Simulation summary

crystal & symmetry & system & method & ionization potential [eV] \\
\hline
LiAlP$_2$S$_6$ & C2/c & isolated sheet, 2 monolayers & HSE06+D3 & 7.10 \\